Calculated properties

compound & functional & remark & ΔE$_{elec}$ of reaction [eV] & ΔG$_{rxn}$ (200 °C, each gas at 1 bar) [eV] & ΔG$_{rxn}$ (300 °C, each gas at 1 bar) [eV] & ΔG$_{rxn}$ (400 °C, each gas at 1 bar) [eV] \\
\hline
the reaction MoHCp(CO)3(g) + 5 HCOOH(g) → Mo(s) + 13 CO(g) + 8 H2(g) & RPBE//rev-vdW-DF2 & this method missed its lab check, putting depositions too far uphill & 12.47 & 0.31 & -1.77 & -3.86 \\